At the HSE06 level, an O vacancy with added 2 F near the interface of amorphous Al2O3 on amorphous SiO2 (1.7 Å into the amorphous SiO2 from interface 1) (remark: one site in one model; shallow levels aren't counted; includes a wider rearrangement of the stack; its depth differs with its charge) shows a stable defect charge at E$_F$ − E$_V$ = 0, with E$_V$ that of a-Al$_2$O$_3$ of 2 e and a stable charge state with the Fermi level at the conduction band minimum of a-Al$_2$O$_3$ of 0.00 e.